Calculated properties

Crystal, Space group, System, Theory, Result
monoclinic Zr₃PTe₁₄, Cm, dopant pair: middle, r²SCAN+D3(BJ), theoretical gap between filled and empty levels 0.000 eV
Cu6Zn3Sn3S8Se4, Cm, "P substituting for Se (site 4 of 4), 12.5% P", PBEsol, theoretical gap between filled and empty levels 0.000 eV
tetragonal indium gallium antimonide (In₃Ga₄Sb₇), I4̄m2, "neutral vacancy on the Sb sublattice (site 2 of 4), periodic cell with 28 atoms", r²SCAN+D3(BJ), theoretical gap between filled and empty levels 0.000 eV
orthorhombic LaGaO₃, -, "La-site Eu, substitution level 1/8", HSE06, theoretical gap between filled and empty levels 2.835 eV; net spin moment of the cell 6 μB; largest spin moment on one atom 5.909 μB